Task: estimate the LDA result for Zn substituting for Al in Al6Ge5 [R-3c] (1 in 24).
Answer: calculated largest spacing between adjacent energy levels near the Fermi level 0.297 eV and calculated energy of the lowest unoccupied state relative to the highest occupied state 0.000 eV

Task: estimate the r2SCAN+SOC result for the (100) surface of Ir3Zn7 [C2/m] (13.3 Å film).
Answer: vacuum work function 4.80 eV

Q: What does PBEsol give for F substituting for Cl in a sheet of OsO₂Cl₂ (1-in-8 replacement) (remark: doubtful)?
A: The total spin magnetic moment of the cell is 0.383 Bohr magnetons and the maximum spin magnetic moment on a single atom is 0.060 Bohr magnetons.

Q: What does HSE06 give for the (010) facet of MoAs₂ (molybdenum diarsenide) [C2/m] (4.9 Å thick layer) (remark: doubtful: it includes the strain energy of another functional's geometry)?
A: The surface formation energy is 1.63 J/m².

Q: What does GAM give for CdHgZn₂TeSe₃ [Pm]?
A: The shear modulus (VRH average) is 15.32 GPa, the E_VRH is 40.26 GPa, the highest phonon frequency at q = 0 for the cell used in the calculation is 163.8 cm⁻¹, the mixing enthalpy with respect to Pm CdHgZn₂Te₄ and Pm CdHgZn₂Se₄ is 21.23 meV/atom, the polycrystalline Poisson's ratio ν (Hill average) is 0.314 and the polycrystalline longitudinal elastic wave velocity vl is 3.185 km s⁻¹.

Q: What does HISS give for the MgCdSSe (110) surface [P4/mmm] (10.9 Å thick layer) (remark: doubtful: this k-mesh is coarse for a metal)?
A: The electron affinity (EA) is 4.36 eV.

Task: estimate the SevenNet-0 (machine-learned potential) result for Zr₂SiGeO₈ [I-4m2].
Answer: cell volume per atom 11.8 Å³ per atom

Q: What does r2SCAN give for D03 Mg₃Pr (remark: doubtful)?
A: The E_f is -0.09 eV per atom.
Experiment gives it a formation enthalpy of -46.7 kJ/mol.

Task: estimate the HSE06 result for Pb substituting for Al in PdAl₂ [Fm-3m] (12.5% Pb substitution) (remark: doubtful).
Answer: near-Fermi-level density of states (DOS, window half-width ≈ 0.4 eV) 0.336 states/eV per atom

Task: estimate the PBEsol result for Fe substituting for vanadium in SrV₂O₅ [Pmmn] (1-in-8 replacement) (remark: doubtful: it relaxed to a cell whose proportions differ from the given one's by over 8%).
Answer: calculated energy of the lowest unoccupied state relative to the highest occupied state 0.000 eV

Q: What does MACE-MPA-0 (machine-learned potential) give for Au₂CdO₄ [I4₁/a]?
A: The cell volume per atom is 13.4 Å³ per atom.

Task: estimate the PBEsol result for the TiRh₃ (10-11) surface [P6₃/mmc] (9.5 Å thick layer).
Answer: surface formation energy 2.76 J/m²

Q: What does TASK give for Sc substituting for Zn (site 2 of 3) in 6H-ZnS [P63mc] (1 in 18)?
A: The total spin magnetic moment of the cell is 1.003 Bohr magnetons and the maximum spin magnetic moment on a single atom is 0.699 Bohr magnetons.

Q: What does r2SCAN give for a neutral Cs vacancy (10-fold site) in Cs3CdBr5 [I4/mcm] (36-atom cell)?
A: The total spin magnetic moment of the cell is 1 Bohr magnetons and the maximum spin magnetic moment on a single atom is 0.198 Bohr magnetons.

Q: What does HSE03 give for a thin film exposing the (010) face of TiRu₃Al₂ (roughly 13 Å in thickness, a {110} face of the cubic parent, outermost aluminum substituted with gallium)?
A: The calculated Eg is 0.00 eV.

Q: What does PBEsol+DMFT give for CrCoAl₅ [P4/mmm]?
A: The maximum PM-phase persistent d-shell moment is 2.366 Bohr magnetons and the highest instantaneous on-site magnetic moment of the d electrons is 2.940 Bohr magnetons.

Q: What does TM give for a neutral vacancy on the Ti sublattice (8-fold site) in Ti₂Ge [P4/nmm] (24 atoms per supercell)?
A: The near-Fermi-level density of states (DOS, window half-width ≈ 0.4 eV) is 0.916 states/eV per atom.

Task: estimate the SOGGA result for the Rb₃AuI₂ (100) surface [I4/mmm] (10.2 Å thick layer).
Answer: electron affinity (EA) 1.93 eV

Q: What does CHGNet 0.3.0 (machine-learned potential) give for Y2NiZnO6 [R-3] (remark: without LO-TO splitting)?
A: The highest-frequency Γ mode without LO–TO splitting is 701 cm⁻¹.

Q: What does r2SCAN give for the K₃LaBr₆ (11-20) surface [R-3] (12.4 Å thick layer)?
A: The calculated Eg is 3.44 eV.

Task: estimate the SevenNet-l3i5 (machine-learned potential) result for the MnCu₂Ga (110) surface [Fm-3m] (8.3 Å thick layer).
Answer: surface formation energy 1.06 J/m²

Task: estimate the PBEsol result for KNa₂P [Fm-3m] (remark: doubtful).
Answer: total (electronic + ionic) dielectric constant 17.8

Task: estimate the PBEsol result for Bi substituting for Ta in HfZrTaS₆ [P3m1] (1-in-4 replacement).
Answer: near-Fermi-level density of states (DOS, window half-width ≈ 0.4 eV) 0.204 states/eV per atom

Task: estimate the r2SCAN+D3(BJ) result for a neutral Y vacancy (9-fold site) in Y2I3 [C2/m] (30-atom cell).
Answer: maximum spin magnetic moment on a single atom 0.550 Bohr magnetons

Q: What does r2SCAN give for Ta₅W₂ [R-3m]?
A: The near-Fermi-level density of states (DOS, window half-width ≈ 0.4 eV) is 0.890 states/eV per atom.

Task: estimate the HSE06 result for the (100) surface of MgCd2S3 [Cmc21] (18.4 Å film).
Answer: average nearest-neighbour interatomic distance 2.467 angstrom, slab thickness between the outermost nuclei 16.58 angstrom and minimum interatomic distance 2.421 angstrom

Q: What does PBEsol give for CoFe [P4mm]?
A: The near-Fermi-level density of states (DOS, window half-width ≈ 0.4 eV) is 0.836 states/eV per atom, the degree of spin polarisation around EF is -54.89 % and the maximum spin magnetic moment on a single atom is 2.761 Bohr magnetons.
Measurements on CoFe (ordered CsCl type, Pm-3m) find an ordered moment of 3.05 μB (for Fe, approximate).

Q: What does HSE06 give for Cd substituting for Ag in Ba2Ag [P-3m1] (1 in 9)?
A: The near-Fermi-level density of states (DOS, window half-width ≈ 0.4 eV) is 0.940 states/eV per atom.

Task: estimate the r2SCAN+SOC result for the Mo₂PtC (10-10) surface [P-3m1] (10.0 Å thick layer).
Answer: calculated Eg 0.00 eV

Task: estimate the r2SCAN result for CaZr₅N₆ [C2/m].
Answer: cell volume per atom 12.3 Å³ per atom

Task: estimate the PBEsol result for Bi substituting for Te (site 2 of 4) in Ge₇SSe₂Te₄ [Cm] (1-in-12 replacement) (remark: doubtful: it relaxed to a cell whose proportions differ from the given one's by over 8%).
Answer: calculated largest spacing between adjacent energy levels near the Fermi level 0.393 eV and calculated energy of the lowest unoccupied state relative to the highest occupied state 0.000 eV

Q: What does r2SCAN give for S substituting for O (site 4 of 9) in YZr₄O₉ [P1] (5.56% S substitution) (remark: doubtful: the average over energy may be far from the value at the Fermi level itself, and can even change the other way)?
A: The near-Fermi-level density of states (DOS, window half-width ≈ 0.4 eV) is 0.194 states/eV per atom.